Computed values

With G0W0 with the Bethe-Salpeter equation (from r2SCAN), we obtain for LiSi3BO8 (P-1) (remark: estimated for the indirect exciton, with the direct one at 8.65 eV) a calculated optical band gap (G0W0-BSE) of 8.52 eV.
Calculations on Mo2Si2O7 (Fdd2) with r2SCAN+DMFT at 600 K, paramagnetic yield a maximum root-mean-square z component of the instantaneous local moment in DMFT of 2.94 μB, a largest long-lived local moment along one axis in paramagnetic DMFT of 2.80 μB and an Eg (DMFT, paramagnetic) of 2.1 eV.